DFT results

According to PBEsol, the (001) surface of Au3Sn2Sb [C2/c] (9.5 Å film) has a calculated electronic band gap of 0.00 eV.
According to HISS+SOC, a (100)-cut slab of TiSrN₂ (ca. 10 Å thick, outermost titanium exchanged for zirconium) has a calculated electronic band gap of 2.45 eV.
At the HSE06 level, the (100) surface plane of MnNaRb₂F₆ [I4/mmm, tetragonal] (film thickness 5.9 Å) shows an EA of 2.77 eV.
According to r2SCAN, the (11-20) surface plane of YCaSeS [R3m, rhombohedral] (film thickness 7.9 Å) has a surface energy per unit area of 1.05 J m⁻².
At the r2SCAN level, MoVTa [P4/nmm, tetragonal] shows an atomic volume of 15.6 A^3/atom.
According to HSE06, a Zn-for-Ga substitution in GaCu₂La₂ [P4/mbm, tetragonal] (substituted fraction x = 1/6) has a density of states within about 0.4 eV of the Fermi energy of 0.613 states/eV per atom.
At the PET-OMat-S (machine-learned potential) level, the (100) surface plane of Zr₂HfCN₂ [I4/mmm, tetragonal] (film thickness 9.7 Å) shows a surface energy per unit area of 2.66 J m⁻².
According to r2SCAN+SOC, C substituting for N (site 1 of 4) in ZrTi6N7 [I4/mmm] (7.14% C) has a density of states within about 0.4 eV of the Fermi energy of 0.401 states/eV per atom.
At the r2SCAN level, a Re-for-In substitution in diindium trisulfide [R-3c, rhombohedral] (substituted fraction x = 1/12) shows a lattice constant a of 6.581 Å, a lattice constant c of 17.54 Å, an average distance from the impurity site to the 6 nearest atoms of 2.409 Å and a ΔV_atom/V_atom of -1.670 %.
According to r2SCAN, an In-for-Si substitution in Ga₃Ba₂Si [Fmmm, orthorhombic] (substituted fraction x = 1/4) has a ΔE_sub of 0.25 eV.
According to HISS, Bi substituting for Sb in Pd6SiSb2 [P31m] (1 in 12) has a density of states within about 0.4 eV of the Fermi energy of 0.247 states/eV per atom.
At the LDA level, the (101) surface plane of Al₂BaGe₂ [I4/mmm, tetragonal] (film thickness 8.1 Å) (remark: doubtful: it includes the strain energy of another functional's geometry) shows a surface energy per unit area of 0.86 J m⁻².